Crystal	Space group	System	Method	Remark	Result
Au	Fm-3m	Pb_Au at the (111) CTB, referenced to the corresponding site in the bulk crystal	RPBE on rescaled r2SCAN geometries (VASP)	not checked against measurements	site energy at 0.0 Å from the fault center (hexagonal stacking) -0.054 eV; site energy ΔE in a cubic (ABC) stacking environment, 2.4 Å from the central plane of the planar defect -0.029 eV
InGaZnO₄ (indium gallium zinc oxide)	P2/m	gallium on the zinc site complexed with an indium vacancy defect, ordered cation arrangement, at the In site with 6 O nearest neighbours, mean distance 2.19 Å, net magnetization 2 μB in charge state +2 and 1 μB in charge state +1	DD-r2SCAN	the same atoms are lower as another defect; such values missed their lab check	classical (Franck-Condon) emission energy for radiative electron capture at charge +2 1.52 eV; vertical photoionization energy for electron emission from charge state +1 3.97 eV; vertical emission energy for radiative hole capture at charge state +1 0.11 eV; E_opt (vertical), hole photoionization to the valence band from charge +2 2.56 eV
aqueous cleavage of the Si-Si bond of SiF3-SiH2BH3⁻ (a cluster model of boron-doped silicon) by F⁻	-	extra explicit waters: 3, etchant: 1 M, mechanism: associative	ωB97M-V/SMD//B3LYP-D4	this method missed its lab check; no saddle was found, so a constrained structure stands in for it; continuum solvation is poor at so high a charge	relative electronic energy of TS1 (Si–F bond forming, separated reactants = 0) -22.3 kJ mol⁻¹
bare In₀.₅Ga₀.₅As(110) surface	-	As atom (bonded to 3 H, and to Ga of the surface) of intact adsorbed AsH3, adsorbed at an areal density of 0.69/nm²	r2SCAN ΔSCF on r2SCAN+rVV10 geometries	not checked against measurements; the alloy is an ordered stand-in	As 3d5/2 core-level shift with respect to As bound to 3 H atoms in gaseous AsH₃ -0.94 eV; As 3d5/2 binding-energy shift excluding final-state relaxation, relative to As coordinated to 3 H in gaseous AsH₃ 1.56 eV; final-state contribution to the As 3d5/2 core-level shift relative to As bonded to 3 H in gas-phase AsH₃ -2.50 eV
iodine-doped c-ZnS (F-43m) (I on 6.25% of S sites, 1.6×10²¹ I atoms per cm³)	-	periodic charge-neutral doping, pristine r2SCAN lattice constants, SOC not included	TASK on r2SCAN geometries	not checked against measurements	EF relative to the CB edge (undoped host, rigid bands, equal number of added electrons) 0.969 eV; Fermi-level density of states N(EF) for the same number of electrons in rigid host bands 9.6e+21 per eV per cm³
monoclinic Ga₂O₃	-	niobium at the gallium position, 6-fold O-coordinated Ga site, mean distance 2.00 Å, total magnetic moment 0 μB for q = +2 and 1 μB for q = +1	DD-r2SCAN	such values missed their lab check	PL band width W(0 K) for electron capture by the +2 state 0.59 eV
adsorbate-free Cu(111)	-	O atom (bonded to C and Ti, and to Cu of the surface; one of 2 alike) of intact adsorbed Ti(OMe)4, adsorbed at an areal density of 1.14/nm²	r2SCAN on r2SCAN+rVV10 geometries	-	ground-state q_Bader(O) -1.18 e; final-state partial charge on O from Bader analysis, including the charge of the core hole -0.74 e; gain in QTAIM electron population of the adsorbate due to the core hole (exaggerates the charge transfer) 0.54
4-atom Nb cluster on TiN(111) terminated by a complete NH layer at the positions of the next N layer	-	minimum-energy configuration found, non-reacted with the surface	r2SCAN+rVV10	this method missed its lab check; a much lower form may have been missed; a larger cell may hold a lower, longer shape; rests on an intact structure that is metastable against reacting with the surface; an idealized termination	energy gain per atom on clustering of isolated adatoms (positive if clustering is favourable) 0.49 eV; detachment energy of one atom to an isolated adatom 0.77 eV; energy per atom relative to the bulk metal 1.87 eV; per-atom atomization energy of the supported cluster, to free atoms and the bare surface 4.89 eV; energy required to break up into separate 2- and 2-atom clusters on the surface 0.90 eV
ZnTe (F-43m) with Cu on 6.25% of the Zn sites (1.1×10²¹ cm⁻³)	-	periodic array of neutral dopants, at the undoped r2SCAN+rVV10 lattice, no spin-orbit coupling	HSE06 on r2SCAN geometries	not checked against measurements	L-valley offset from the conduction band edge in the undoped material 0.398 eV; doping-induced shift of the L valley relative to the conduction band edge 0.000 eV
Re diffusion along the (10-12)[1-210] symmetric tilt grain boundary in hcp Ru	-	-	DFT-r2SCAN	this method missed its lab check	Q ∥ [1-210] (incl. any defect formation) 3.83 eV; Q ∥ [10-1-1] (incl. any defect formation) 4.27 eV; activation energy difference relative to bulk diffusion, along the easiest direction -1.47 eV; activation energy in the easiest direction minus the bulk value, plus the segregation energy -1.52 eV
MgO (magnesium oxide)	-	scandium at the magnesium position complexed with an oxygen vacancy defect, charge 0, spin 1/2, about C2v symmetry, nucleus: Mg with 5 O at 2.07 to 2.13 Å, 2.94 Å from the atom with the most spin, mean of 2 alike	r2SCAN on HSE06 geometries	-	²⁵Mg quadrupolar coupling constant CQ -0.82 MHz; Voronoi spin population of the atom 0.008 electrons
interstitial H near the interface of Hf0.5Zr0.5O2/SiO2 on Si(001)	-	1.3 Å into the amorphous SiO2 from interface 1, the upper (001) face of Si against SiO2, bonded to 1 Si at charge +1, bonded to 1 Si at charge -1	DFT-HSE06	one site in one model; its rebonding leaves an atom further out short of a bond; not converged with the cell's size; this method missed its lab check	thermodynamic transition level ε(+1/0) relative to the Si valence band maximum 0.34 eV; (+1/0) charge transition level below the CBM of Si 0.78 eV; (+1/0) charge transition level above the VBM of amorphous SiO₂ 4.21 eV; trap depth below the conduction band of amorphous SiO₂, +1/0 transition 3.27 eV; (+1/0) charge transition level above the VBM of amorphous Hf₀.₅Zr₀.₅O₂ 3.45 eV; trap depth below the conduction band of amorphous Hf₀.₅Zr₀.₅O₂, +1/0 transition 1.86 eV
TaF₄(NH₃) + F channel of gas-phase TaF₅(NH₃) dissociation	-	-	CCSD(T)//ωB97X-D3(BJ)	not checked against measurements	bond strength (BDE, 0 K) 6.36 eV
Y-doped wurtzite AlN with Y on 33.3% of cation sites	-	(0001) thin film, in-plane biaxial strain -3%, one Al₃₂Y₁₆N₄₈ quasirandom supercell, homogeneous ferroelectric switching along the path through the planar h-BN-like configuration	DFT-r2SCAN	-	½ΔP on switching, c-axis component 122.9 μC cm⁻²
cubic In₂O₃	-	gallium at the indium position complexed with interstitial fluorine, 0 charge state, spin-1/2, at the In site with 6 O neighbors at an average distance of 2.18 Å, near-C1 symmetry	PBEsol on HSE06 geometries	-	summed spin population Σρ(F) 0.07 electrons; summed spin population Σρ(Ga) -0.01 electrons; summed spin population Σρ(In) -0.01 electrons; summed spin population Σρ(O) 0.94 electrons
amorphous indium zinc oxide with an atomic In:Zn ratio of 1:3	-	O atom (bonded to 3 Zn; 3.12 Å from the defect) at interstitial H (charge -1; as a hydroxyl; nearest metals In at 2.5 Å, Zn at 2.5 Å, Zn at 2.6 Å, Zn at 2.6 Å and Zn at 2.7 Å)	DFT-r2SCAN	not checked against measurements; a learned potential made the glass; it may ionize in a larger cell; metals trap two of the electrons, and in HSE06 such forms are almost never as stable as charge +1; includes a lasting rearrangement of the glass; without the cell's charged background, about 0.2 eV higher per unit of positive charge; with the core hole its sign may differ	O 1s BE shift (initial state only) vs. mean O BE of the defect-free film -0.30 eV; initial-state oxygen 1s core-electron binding energy minus that of the same atom without the defect -0.17 eV
a-HfO₂ (6.7 F/nm²)	-	B atom (bonded to 3 Cl, and to O of the surface) of intact adsorbed BCl3, adsorbed at an areal density of 0.84/nm²	r2SCAN ΔSCF on r2SCAN+rVV10 geometries	its lab check passed, but had no case like this; one small patch, and a learned potential made the glass; the surface is metastable, as it has a lower form	binding energy Eb of the boron 1s level with respect to the vacuum level of the surface without adsorbates (calibrated to one measured line) 198.56 eV
amorphous gallium zinc oxide with an atomic Ga:Zn ratio of 2:1	-	Zn atom (bonded to 4 O; 2.34 Å from the defect) at interstitial H (charge -1; as a hydroxyl; nearest metals Zn at 2.3 Å, Ga at 2.4 Å, Ga at 2.5 Å, Ga at 2.7 Å and Ga at 2.8 Å)	LAK on r2SCAN geometries	such values missed their lab check; a learned potential made the glass; metals trap two of the electrons; includes a lasting rearrangement of the glass	C_Q(⁶⁷Zn) -16.8 MHz
perovskite KTaO₃ with 6 Ta replaced by Nb in a supercell of 8 formula units	-	one special quasirandom structure, stress-free	DFT (LDA)	not checked against measurements	E_form from 0.25 perovskite-type KTaO₃ and 0.75 perovskite-type KNbO₃ 2.7 meV per formula unit
aqueous conversion of [Zr(HPO4)(OH)(H2O)4]⁺ (pentagonal bipyramidal, singlet, ligand bound by 2 phosphoryl O, protonated at phosphoryl O) to [Zr(HPO4)(OH)(H2O)5]⁺ (dodecahedral, singlet, ligand bound by 2 phosphoryl O, protonated at phosphoryl O)	-	balanced by liquid water; ligand, in any protonation state: phosphate	LC-ωPBE-D3(BJ)/SMD//B3LYP-D4 with no outer waters	not checked against measurements	standard-state Gibbs free energy change (25 °C) 24.1 kJ mol⁻¹
monoclinic ZrO₂	-	carbon at the oxygen position complexed with magnesium at the zirconium position, q = -2, 3-coordinate O site, point group C1	DFT-r2SCAN	-	C–O bond length at the defect 1.532 angstrom; total spin magnetic moment 0 Bohr magnetons
HfZrO₄ (hafnium zirconium oxide)	Cmmm	silver at the hafnium position, Δμi = 0 for all elements, relative to the elemental phases	r2SCAN with HSE06 band edges	not checked against measurements	formation energy ΔEf with the Fermi level at the center of the bandgap 10.85 eV; ground-state defect charge for EF − EV = Eg/2 -3 e
a-InGaZnO (In:Ga:Zn = 1:2:1)	-	O atom (bonded to 1 In and 2 Ga at 1.82 to 2.05 Å), undefected host, quenched structure no. 7	r2SCAN with semicore states	such values missed their lab check; a learned potential made the glass	¹⁷O C_Q 3.85 MHz
tetragonal TiSrO₃	I4/mcm	aluminum at the titanium position complexed with interstitial hydrogen, charge 0, C1 but nearly Cs symmetry, local vibrational mode: the 2nd highest of 3, a bend or wag of H across its bond to O	HSE06 at r2SCAN's lattice	the perfect host has unstable modes in r2SCAN	harmonic frequency 979 cm^-1
threefold-coordinated C adatom atop a second-layer C, bonded to three Si and carrying a dangling bond, near the SiO₂/4H-SiC interface on the polar faces	-	0.5 Å into the amorphous SiO2 from interface 1, the Si face, (0001), of 4H-SiC against SiO2, total charge 0, reaction: among the atoms of C• + H2O, a step that breaks Si-C and O-H and forms C-H	r2SCAN+rVV10	one path at one site in one model; a more direct path may be much lower; the start is hardly a minimum; not checked against measurements	ΔE‡ (forward) 0.00 eV
one adsorbed Ir atom on an Al(110) substrate	-	-	DFT-PBEsol	the same calculation in r2SCAN+rVV10 missed its lab check on barriers; the adatom is metastable, as it's lower once it enters or rearranges the surface	hopping diffusion barrier along the second easiest direction 2.114 eV; energy barrier for the exchange mechanism with a surface atom 0.424 eV
As-substituted Si₃Ge (P-4m2, 0.521% of Si atoms replaced, dopant density 1.9×10²⁰ cm⁻³)	-	ordered alloy, periodic neutral dopants, 2Si+2Ge neighbor site, undoped r2SCAN lattice parameters, site sym. mm2, w/o SOC	TASK on r2SCAN geometries	not checked against measurements; another form is close in energy, and other methods may prefer it; the sampled k-points may miss some valleys	height of the Fermi level above the conduction band bottom in the undoped crystal with the same free-electron density and a uniform neutralising background 0.269 eV
the reaction cyclo[CH2CH2CH2CH2CH2CH2]* → cyclo[CH2CH2CH2CH2CH2CH]* + H* on Pt(111)	-	-	harmonic transition-state theory on optB88-vdW//rev-vdW-DF2	the same calculation in rev-vdW-DF2 missed its lab check on barriers	log10(kf/s⁻¹) at 200 °C 5.5; log10(kf/s⁻¹) at 300 °C 6.8; log10(kf/s⁻¹) at 400 °C 7.7; base-10 logarithm of the per-site reverse rate constant in s⁻¹ at 300 °C and unit coverages 6.4; log₁₀ of the surface reaction probability per collision from the gas phase at 300 °C -1.2
the gas-phase abstraction Ru(cymene)(tmm) + CH3 → Ru(cyclo[C(CH(CH3)2)CHCHC(CH2)CHCH])(tmm) + CH4	-	cymene: p-cymene, tmm: trimethylenemethane	ωB97X-D3(BJ)	-	molar reaction entropy ΔrS at T = 298 K and p = 1 bar -13.2 J/(mol K); ΔZPE of reaction 4.6 kJ mol⁻¹
a Ge vacancy near the interface of SiO2 on Ge(001)	-	0.8 Å into the Ge from interface 1, at a site bonded to 2 Ge + 2 O	DFT-HSE06	one site in one model; the defect moves or rebonds away from this site; includes a wider rearrangement of the stack; the carrier is trapped on other atoms nearby; not converged with the cell's size; this method missed its lab check; includes rebonding	1D configuration coordinate offset ΔQ, charge states -1/-3 26.9 amu^½ Å
C_Hf near the a-HfO₂/a-SiO₂ interface	-	at a depth of 0.1 Å in amorphous SiO₂ from interface 2, 7-fold coordinated by O	DFT-HSE06	one site in one model	net spin magnetic moment in charge state 0 0.00 Bohr magnetons; nearest-neighbour distance of the C atom (C–O), q = 0 1.192 angstrom; q_IAO(C), charge state 0 0.74 e
bond-breaking step CH₃OH* → CH₃O* + hydrogen adatom on molybdenum (321) with a preadsorbed (CH₃)₃CN density of 3.0 nm⁻²	-	lateral cell area: 1.67 nm²	harmonic transition-state theory on rev-vdW-DF2	this method missed its lab check on clean surfaces' barriers; the layer has a lower arrangement that the search missed; the search may have missed a lower arrangement of the layer	log10(kf/s⁻¹) at 200 °C 11.7; log10(kf/s⁻¹) at 300 °C 12.0; log10(kf/s⁻¹) at 400 °C 12.2; base-10 logarithm of the per-site reverse rate constant in s⁻¹ at 300 °C and unit coverages -4.5